When the band of the bend of OH bonded to Si (mixed with the motion of the slab's own bonds; the 3rd highest in wavenumber of 3 such; one mode per cell) at the reacting site before the step O-H* + Hf(NEtMe)4 → O-Hf(NEtMe)3* + HNEtMe on a-SiO2 terminated by OH at an areal density of 4.1 nm⁻² (cell area 1.5 nm²) is calculated with rev-vdW-DF2 (remark: such values missed their lab check in r2SCAN+rVV10; one small patch, and a learned potential made the glass; less sure, as it couples to atoms that were held), the ν̃_harm is 818 cm⁻¹.